Simulation summary

Compound; Case; Theory; Remark; Result
Ni3In/Al2O3 interface; -; r²SCAN with HSE06 band edges; "a learned potential made the glass; doubtful"; hole barrier 4.313 eV
Ga_Ge or Ga_Si at the Si0.75Ge0.25/Si(001) interface; incorporated dose: 1.69x10^14 at/cm2; r²SCAN; the alloy is an ordered stand-in; "energy relative to the main interface site (in place of Si, in the interior of Si) 0.15 eV; energy relative to the main interface site (in place of Si, in the sixth atomic layer of Si) 0.14 eV; energy relative to the main interface site (in place of Si, in the third atomic layer of Si) 0.12 eV; energy relative to the main interface site (in place of Si, in the second atomic layer of Si) 0.10 eV; energy relative to the main interface site (in place of Si, in the first atomic layer of Si) 0.10 eV; energy relative to the main interface site (in place of Si, in the first atomic layer of Si0.75Ge0.25) 0.03 eV"
B substituting for Si at the Al(001)/Si(001) interface; incorporated dose: 1.69x10^14 at/cm2; r²SCAN; "the contact is strongly strained; a lone dopant may differ; an idealized interface; this method failed its lab check"; "energy relative to the main interface site (in place of Si, in the interior of Si) 0.54 eV; energy relative to the main interface site (in place of Si, in the sixth atomic layer of Si) 0.46 eV; energy relative to the main interface site (in place of Si, in the third atomic layer of Si) 0.34 eV; energy relative to the main interface site (in place of Si, in the second atomic layer of Si) 0.21 eV; energy relative to the main interface site (in place of Si, in the first atomic layer of Si) 0.00 eV; energy relative to the main interface site (as an interstitial, in the interior of Al) 0.85 eV"
Al0.75Ga0.25As0.5P0.5/In0.0625Al0.9375As0.9375P0.0625 heterojunction, coherently strained to (001)-oriented GaAs0.875P0.125; -; HSE06 with spin–orbit coupling; -; "electron barrier from the first layer into the second 0.054 eV; hole barrier from the first layer into the second -0.115 eV; calculated first layer's gap 1.948 eV; calculated second layer's gap 1.887 eV"
Y0.6La0.4O1.5/InAs interface; -; r²SCAN; "a learned potential made the glass; this method failed its lab check"; "insulator density 5.315 g/cm³; insulator's optical permittivity 3.901"
fcc Pt(100) deposited on α-SrBr2(001); -; r²SCAN+rVV10; -; "shortest distance across 2.44 Å; interface dipole 0.98 eV"
Y(0001)/Hf-terminated HfB2(0001); -; r²SCAN+rVV10; -; "work of separation 3.19 J/m²; work of adhesion (at most twice the metal's surface energy) 2.42 J/m²; contact angle 0 degrees; spacing 2.92 Å"
crystalline Zr3WN4/Al2O3 interface, interfacial oxygen 7 nm⁻²; -; r²SCAN; "a learned potential made the glass; this method failed its lab check"; effective work function 4.861 eV